DFT results

Formula, Symmetry, System, Theory, Remark, Result
MgCdS2, "P-4m2, tetragonal", "(1 0 0) surface plane, 10.2 Å slab", GGA-PBEsol, -, electron affinity 3.95 eV
CrRh2Te4, "C2/m, monoclinic", "(0 0 1) surface plane, 11.8 Å slab", r²SCAN, -, work function 4.87 eV
ScV2B6, "P6/mmm, hexagonal", "(10-10) surface plane, 18.1 Å slab", GGA-PBEsol, -, surface energy 4.27 J/m2
Mg2ZnN2, I4/mmm, "(100) surface, 7.8 Å film", GAM, -, work function 3.52 eV
UNi2P2, "I4/mmm, tetragonal", "neutral P on the Ni site, 25-atom supercell, referenced to the pure elements", HSE, doubtful: it includes the strain energy of another functional's geometry, formation energy 3.14 eV
KPrTe4, "P4/nbm, tetragonal", -, r²SCAN, -, computed band gap 0.00 eV
Ta4CN, C2/m, -, GGA-PBEsol, -, bulk modulus 281 GPa
TiTcPtAl, "F-43m, cubic", -, GGA-PBEsol, -, formation energy -0.85 eV/atom
Ba3SnO, "Imma, orthorhombic", "neutral vacant O site, 30-atom supercell, referenced to the pure elements", MS-B86bl, doubtful: it includes the strain energy of another functional's geometry, formation energy 5.90 eV
Cu2Cr3TaS8, R-3m, "Cd substituting for Cr, 1 in 6", HSE, not the ground state, density of states within about 0.4 eV of the Fermi level 0.227 states/eV per atom; spin polarisation near the Fermi level 39.26 %; net spin moment of the cell 14.24 μB; largest spin moment on one atom 2.989 μB
germanium diselenide (GeSe2), "I-42d, tetragonal", "Mg at the Ge position, 1 out of 16", r²SCAN, -, substitution energy 0.38 eV
BaH2At, "Cm, monoclinic", "neutral interstitial At, 32-atom simulation cell", GGA-PBEsol, "doubtful: the cell, or its vacuum, may be too small for this result", largest shift of a host atom 0.691 Å
PtPdTe3Se, "P3m1, trigonal", "2D form, layer count 3", HSE06+D3(BJ), -, density of states within about 0.2 eV of the Fermi level 0.363 states/eV per atom
strontium pyrotantalate (Sr2Ta2O7), "C2/m, monoclinic", "(1 1 0) surface plane, 5.6 Å slab", HSE, -, surface energy 0.62 J/m2
hexagonal tungsten trioxide, "P6/mmm, hexagonal", "Mn at the W position, 16.7% Mn doping", r²SCAN, doubtful, net spin moment of the cell 1 μB
Zr3NbGa2C2, P3m1, "neutral C vacancy (next to 6 Zr), 32-atom cell, from the pure elements", r²SCAN, -, formation energy 3.27 eV
TiAg3Zn12, "P4/mmm, tetragonal", "Au at the Ag position (site 1 of 2), 1 out of 6", GGA-PBEsol, -, density of states within about 0.4 eV of the Fermi level 0.300 states/eV per atom
Al2PAs, "P-4m2, tetragonal", "Ge at the As position, 1 out of 8", r²SCAN, doubtful, net spin moment of the cell 0.329 μB; largest spin moment on one atom 0.083 μB
RhBi2, "P2_1/c, monoclinic", "(0 0 1) surface plane, 12.3 Å slab", r2SCAN+D3(BJ)-ATM, -, density of states within about 0.2 eV of the Fermi level 0.482 states/eV per atom
GeBiTe3, "P-1, triclinic", "P at the Ge position, 1 out of 6", DFT-LDA, doubtful: it includes the strain energy of another functional's geometry, substitution energy 0.59 eV
Ta5Te2, -, "Nb at the Ta position (next to 13 Ta and 1 Te) in a sheet, 1 out of 20", optB88-vdW, -, work function 3.94 eV
Hf4AuSnN2, P-6m2, "(11-20) surface, 8.1 Å film", optPBE-vdW, doubtful: it includes the strain energy of another functional's geometry, surface energy 1.72 J/m2
BaO3, "Aea2, orthorhombic", -, GGA-PBEsol, -, hole mass (harmonic mean over directions) 2.300 m_e; shear modulus (Hill average) 17.93 GPa; Young's modulus (Hill average) 48.43 GPa; Poisson's ratio (Hill average) 0.350; longitudinal speed of sound in a polycrystal 4.066 km/s; transverse speed of sound in a polycrystal 1.951 km/s
NpIr2Si2, P4/nmm, -, GGA-PBEsol, not the ground state, density of states within about 0.4 eV of the Fermi level 1.613 states/eV per atom; spin polarisation near the Fermi level 67.33 %; largest spin moment on one atom 3.306 μB
spinel CdIn2O4, Fd-3m, -, GGA-PBEsol, -, bulk modulus 141 GPa
Ca3Pd4Sn2, "C2/m, monoclinic", "(0 1 0) surface plane, 6.8 Å slab", r2SCAN+SOC, doubtful, density of states within about 0.2 eV of the Fermi level 0.613 states/eV per atom
Sc3RuAl3Sn2, "P-62m, hexagonal", "Lu at the Sc position, 1 out of 9", r2SCAN+SOC, -, density of states within about 0.4 eV of the Fermi level 0.283 states/eV per atom
Al2BAs3, "Imm2, orthorhombic", "(0 1 0) surface plane, 5.7 Å slab", HSE, -, electron affinity 4.24 eV
Mn2Co3NiAu2N, Fmm2, -, OFR2, -, density of states within about 0.4 eV of the Fermi level 0.647 states/eV per atom; spin polarisation near the Fermi level -18.00 %; largest spin moment on one atom 3.207 μB
VTa2NbC4, "R-3m, rhombohedral", "(11-20) surface plane, 7.7 Å slab", HSE, -, density of states within about 0.2 eV of the Fermi level 0.336 states/eV per atom
MnCoPtZn, "F-43m, cubic", "Au at the Co position, 1 out of 8", PBEsol+DMFT, -, largest lasting moment of a d shell in the paramagnet 3.697 μB; largest instantaneous moment of a d shell 3.825 μB
MnIr8, I4/mmm, "Fe substituting for Ir (next to 10 Ir and 2 Mn), 1 in 24", GGA-PBEsol, doubtful, net spin moment of the cell 4.566 μB